Calculated properties

rhombohedral LaAlO3 in R-3c, vacancy of O next to a vacancy of O, charge 0 by r²SCAN (remark: such values missed their lab check, which had only other elements) => initial-state Al 2p binding-energy shift from the perfect crystal (one atom 1.3 Å from the defect's centre) -0.23 eV, initial-state La 3d binding-energy shift from the perfect crystal (mean over 2 atoms 2.3 Å from the defect's centre) -0.40 eV, initial-state Al 2p binding-energy shift from the perfect crystal (one atom 3.0 Å from the defect's centre) 0.05 eV, initial-state Al 2p binding-energy shift from the perfect crystal (one atom 3.1 Å from the defect's centre) 0.06 eV, initial-state La 3d binding-energy shift from the perfect crystal (one atom 3.5 Å from the defect's centre, the lower in value of 2 sorts there) -0.18 eV, initial-state La 3d binding-energy shift from the perfect crystal (one atom 3.5 Å from the defect's centre, the higher in value of 2 sorts there) -0.12 eV